| Crystal | System | Method | Remark | Initial-state Ga 1s core-electron binding energy (CEBE) relative to the mean of all Ga atoms, averaged across the 15 with bonds to 4 O [eV] | Initial-state Ga 1s core-electron binding energy (CEBE) relative to the mean of all Ga atoms, averaged across the 9 with bonds to 5 O [eV] |
|---|---|---|---|---|---|
| amorphous In-Ga-Zn oxide (In:Ga:Zn = 3:2:1) | 24 Ga atoms, defect-free, quenched sample 8 | r2SCAN meta-GGA | not checked against measurements; a learned potential made the glass | -0.04 | 0.06 |